Computed values

Calculations on Ag3Pd2Sn (C2) (at 10 GPa) with LDA yield a density of states within about 0.2 eV of the Fermi energy of 0.336 states/eV per atom. Calculations on YP5 (P2_1/m) with M06-2X yield a calculated smallest valence-to-conduction band gap at the same k-point of 3.466 eV. Calculations on LiAlTiSe4 (I-4) with HSE06 yield a strong-absorption onset (α = 10 μm⁻¹) of 2.977 eV, a 589 nm reflectivity of 19.92 %, a n(589 nm) of 2.612, an extinction coefficient at 589 nm of 0.000, a n(193 nm) of 2.093 and an extinction coefficient at 193 nm of 0.989. Calculations on GaOBr (Pmmn) with HSE06+D3(BJ) yield a calculated smallest valence-to-conduction band gap at the same k-point of 4.194 eV.